Computed values

We ran r2SCAN on a neutral Al monovacancy (V_Al) (site 2 of 3) in In4Al3P7 (R3m, rhombohedral) (cell size N_atoms = 42) (remark: doubtful: a label or description may not fit the structure that was computed) and found that its average outward relaxation of the first-neighbor shell around the defect is -0.619 Å and its maximum displacement of a host atom from its unrelaxed position is 2.271 Å.

We ran r2SCAN on neutral antisite Pt on the Cu sublattice (Pt_Cu) (next to 2 Au, 6 Cu and 4 Pt) in Pt2AuCu5 (I4/mmm, tetragonal) (cell size N_atoms = 32) and found that its average outward relaxation of the first-neighbor shell around the defect is 0.032 Å and its maximum displacement of a host atom from its unrelaxed position is 0.073 Å.

We ran r2SCAN on a neutral Sn vacancy (site 2 of 2) in MoPd12Sn3 (P4/mmm) (32-atom cell) and found that its average outward relaxation of the first-neighbor shell around the defect is -0.025 Å and its maximum displacement of a host atom from its unrelaxed position is 0.142 Å.

We ran r2SCAN on a neutral Cs monovacancy (V_Cs) in Cs2AgAs (Cmcm, orthorhombic) (cell size N_atoms = 32) and found that its average outward relaxation of the first-neighbor shell around the defect is -0.064 Å and its maximum displacement of a host atom from its unrelaxed position is 0.615 Å.

We ran r2SCAN on neutral antisite Co on the Ga sublattice (Co_Ga) (9-fold site) in Zr3Co2Ga4 (P-6, hexagonal) (cell size N_atoms = 27) and found that its average outward relaxation of the first-neighbor shell around the defect is -0.088 Å and its maximum displacement of a host atom from its unrelaxed position is 0.127 Å.

When a neutral N monovacancy (V_N) (next to 5 Nb and 1 Ti) in Ti3Nb3C2N4 (Pm, monoclinic) (cell size N_atoms = 24) is calculated with PBEsol, the average outward relaxation of the first-neighbor shell around the defect is 0.015 Å and the maximum displacement of a host atom from its unrelaxed position is 0.039 Å.

When a neutral Fe monovacancy (V_Fe) in LaFeO3 (lanthanum iron oxide) (Imma, orthorhombic) (cell size N_atoms = 40) is calculated with r2SCAN, the average outward relaxation of the first-neighbor shell around the defect is 0.180 Å and the maximum displacement of a host atom from its unrelaxed position is 0.209 Å.

When neutral antisite Ni on the Al sublattice (Ni_Al) (next to 10 Al and 2 Ni) in NiAl3 (nickel trialuminide) (Pmmm, orthorhombic) (cell size N_atoms = 32) is calculated with r2SCAN, the average outward relaxation of the first-neighbor shell around the defect is -0.058 Å and the maximum displacement of a host atom from its unrelaxed position is 0.105 Å.

We ran r2SCAN on neutral antisite As on the Se sublattice (As_Se) in La4BiAs2Se (P2/m, monoclinic) (cell size N_atoms = 32) and found that its average outward relaxation of the first-neighbor shell around the defect is -0.056 Å and its maximum displacement of a host atom from its unrelaxed position is 0.057 Å.

When a neutral Cu monovacancy (V_Cu) in Zr2CuAs4 (P-4m2, tetragonal) (cell size N_atoms = 28) is calculated with r2SCAN, the average outward relaxation of the first-neighbor shell around the defect is -0.054 Å and the maximum displacement of a host atom from its unrelaxed position is 0.064 Å.

When a neutral La monovacancy (V_La) in LaYP2 (R-3m, rhombohedral) (cell size N_atoms = 28) is calculated with r2SCAN, the average outward relaxation of the first-neighbor shell around the defect is 0.097 Å and the maximum displacement of a host atom from its unrelaxed position is 0.102 Å.

When a neutral Sr monovacancy (V_Sr) (12-fold site) in Sr6ZnIn (C2/m, monoclinic) (cell size N_atoms = 32) is calculated with r2SCAN, the average outward relaxation of the first-neighbor shell around the defect is -0.078 Å and the maximum displacement of a host atom from its unrelaxed position is 0.329 Å.